## AlN(0001) with a 75:25 NH2/NH3 termination of the top Al atoms, recoil ejection of Al(NH3) from the surface, kick along the outward normal to the group Al(NH3) as a whole, which has 3 Al-N bonds to the surface and whose Al lies 2.54 Å below the highest atom, 1.00 nm² cell at 0 K, one trajectory after a recoil of 23.66 eV, the departing fragment being the kicked atoms with any ligands that hung on them, less any that have broken away
r2SCAN molecular dynamics results
KE_⊥ of the departing fragment at 5.31 fs: 22.05 eV
KE_⊥ of the departing fragment at 10.67 fs: 18.77 eV
KE_⊥ of the departing fragment at 15.98 fs: 15.71 eV
KE_⊥ of the departing fragment at 22.75 fs: 12.74 eV
KE_⊥ of the departing fragment at 30.12 fs: 11.09 eV
KE_⊥ of the departing fragment at 37.37 fs: 10.10 eV

## nickel monoaluminide (Pm-3m, #221), off-center C_Ni paired with off-center O_Ni, CsCl type structure, 108-site supercell
RPBE on rescaled r2SCAN geometries results
remark: not checked against measurements; the lone C has another site of nearly the same energy; may include binding to the vacancies beside the guests; the two sharing one site, which wasn't tried, may be lower; only an order of magnitude, with no vibrational entropy
log10 of the equilibrium association constant K = [XY]/([X][Y]) in dilute solution at 100 °C (pair and free-solute concentrations per host atom): 16.0
log10 of the equilibrium association constant K = [XY]/([X][Y]) in dilute solution at 400 °C (pair and free-solute concentrations per host atom): 8.6

## vacuum-separated HfO2 (111) slab containing 6 cation planes and constructed from the non-centrosymmetric orthorhombic structure (space group Pca2_1), polar axis c, with 1 × (OH⁻ added on the positive face and H⁺ added on the negative face), doped with 2 Y for Hf and 1 O vacancy per 45 Å² cell, dopants in the outermost cation layer at the polarization's positive face
LDA on r2SCAN+rVV10 geometries results
remark: not checked against measurements; includes a lasting rearrangement of the host; sensitive to the arrangement of H
Δ[E_vac(+P face) − E_vac(−P face)] on doping: -0.92 eV

## Br-covered ZrN(100) at a coverage of 2.4 Br atoms/nm², starting from the clean surface, reaction HBr(g) → Br(surface) + 1/2 H2(g), 0.84 nm² cell
r2SCAN+rVV10 results
remark: not checked against measurements
mean reaction energy between zero coverage and this coverage: -2.59 eV

## reaction CH3* → CH2* + H* on Si-terminated NiSi2(111) precovered with 3.5 CH3 per nm², 1.15 nm² cell
harmonic transition-state theory on optB88-vdW//rev-vdW-DF2 results
remark: the same calculation in rev-vdW-DF2 missed its lab check on clean surfaces' barriers
log10 kf(200 °C) in s⁻¹: -4.8
log10 kf(300 °C) in s⁻¹: -1.8
log10 kf(400 °C) in s⁻¹: 0.3
common logarithm of the rate constant of the back reaction in s⁻¹ per site, at 300 °C and unit coverages: 5.6

## an extra W atom in amorphous SiO2 of ordinary density, built by bond switching, Fermi level at mid-gap
DD-PBE0 on r2SCAN geometries results
remark: not checked against measurements; the glass is a bond-switching model; no lower charge was tried
preferred charge state: 2 e

## hydrogen-terminated germanium (110) with one Ge-H bond per top-layer atom, etch step (*Ge)(*GeH)2Ge• + BCl3(g) → (*Ge)(*GeH)2GeCl + BCl2(g) (the dangling bond taking Cl from BCl3), 1.36 nm² cell
transition-state theory on RPBE//r2SCAN+rVV10 results
remark: r2SCAN+rVV10 missed its lab check on barriers; semilocal DFT tends to lower or remove radicals' barriers
log10 of the reaction rate per free site in s⁻¹ from the gas phase at 1 Torr and 25 °C: -26.8
log10 of the reaction rate per free site in s⁻¹ from the gas phase at 1 Torr and 250 °C: -14.3
log10 of the reaction rate per free site in s⁻¹ from the gas phase at 1 Torr and 600 °C: -7.4

## gaseous SiF2BrI, name: bromodifluoroiodosilane
G0W0@ωB97X-D3(BJ)//ωB97X-D3(BJ) results
remark: not checked against measurements
binding energy of occupied level 11, counted from the highest, with levels of like energy grouped: 22.2 eV
binding energy of occupied level 12, counted from the highest, with levels of like energy grouped: 25.2 eV
binding energy of occupied level 13, counted from the highest, with levels of like energy grouped: 38.1 eV

## MgF2(110), ligand transfer F* + BCl3 → Cl* + BFCl2, which hands Cl to a top Mg atom (originally bonded to 5 F; already with 1 Cl in place of as many F), 1.58 nm² cell
HSE06-D3(BJ)//r2SCAN+rVV10 results
remark: not checked against measurements; a state may be metastable
reaction energy from the separated reactants to the separated products, in the surface's lowest form found: -0.38 eV

## amorphous indium gallium oxide with an atomic In:Ga ratio of 2:1, O atom (bonded to 3 In and 1 Ga; 3.92 Å from the defect) at interstitial H (charge +1; as a hydroxyl; nearest metals In at 2.6 Å, In at 2.8 Å, In at 2.8 Å, Ga at 3.3 Å and In at 3.6 Å)
r2SCAN results
remark: such values missed their lab check; a learned potential made the glass
¹⁷O NMR quadrupolar coupling parameter C_Q: -3.75 MHz
electric field gradient asymmetry parameter: 0.20

## Al(C2H5)(EtCp) adsorbed on Al/Ru-terminated RuAl(110)
rev-vdW-DF2 results
remark: an adsorbate's ring lies on the surface, and has nearly left its metal; some starts fell apart, so it may be short-lived
smallest bond length between Al of the adsorbate and Ru of the surface: 2.51 angstrom
shortest bond between an Al atom of the adsorbate and an Al atom of the surface: 2.61 angstrom
smallest bond length between C of the adsorbate and Ru of the surface: 2.23 angstrom
smallest bond length between C of the adsorbate and Al of the surface: 2.25 angstrom
longest intra-adsorbate Al-C bond length: 2.24 angstrom
r_max(C–C), adsorbate-internal bonds: 1.54 angstrom

## O vacancy with added H and OH near the interface of HfO2/SiO2 on Si(001), 0.1 Å into the amorphous SiO2 from interface 1, the upper (001) face of Si against SiO2
HSE06 results
remark: one site in one model; this method missed its lab check
a_iso (29Si, atom with the most spin, q = +1): -184.1 MHz

## amorphous indium gallium zinc oxide with an atomic ratio of In:Ga:Zn = 1:4:1, O atom (bonded to 1 In and 2 Ga at 1.85 to 2.11 Å) (the higher in coupling of 2 such), defect-free, quenched sample 7
HSE06 on r2SCAN geometries results
remark: such values missed their lab check; a learned potential made the glass
¹⁷O NMR quadrupolar coupling parameter C_Q: 5.84 MHz

## hydroxylated monoclinic HfO2(001) surface (7.6 bridging OH/nm²), surface O atom (bonded to H and 2 Hf; donating an H bond to O; 0.3 Å below the adsorbate-free surface's top heavy atom) beside reacted HBr (split into Br (on Hf) and H (on O)), coverage 0.95 per nm²
PBEsol ΔSCF on r2SCAN+rVV10 geometries results
remark: its lab check passed, but had no case like this; other products may be lower
BE(O 1s) relative to E_vac of the surface prior to adsorption (single-line experimental calibration): 536.25 eV
O 1s binding energy shift relative to the substrate peak: 0.84 eV

## the reaction AlH3(N(CH3)3)* → AlH3* + N(CH3)3* on Al-terminated γ-TiAl(110) precovered with 3.7 CH3CH(CH3)O per nm², 1.37 nm² cell
harmonic transition-state theory on optB88-vdW//rev-vdW-DF2 results
remark: the same calculation in rev-vdW-DF2 missed its lab check on clean surfaces' barriers; the layer rearranges into a higher form than its reference, and a lower one may exist; it may split as it lands; the search may have missed a lower arrangement of the layer; the barrier may be far too high, as the top wasn't joined to the reactant; no saddle, as the path falls straight to the products; may be too fast, as any rise to the separated fragments isn't counted
log10 kf(200 °C) in s⁻¹: 6.0
log10 kf(300 °C) in s⁻¹: 7.4
log10 kf(400 °C) in s⁻¹: 8.4

## bare Ir(111) surface, band of the skeletal bend at CH bonded to two C and Ir (mixed with the Ir-C stretch of CH bonded to two C and Ir; the 2nd highest in wavenumber of 4 such; one mode per cell) at the reacting site after the step RuCp2 → Ru(C5H5)* + C5H5*, 1.0 nm² cell
PBEsol results
remark: not checked against measurements; the product may have lower forms
infrared intensity I⊥ (per cell, field perpendicular to the surface plane): 0.0 km/mol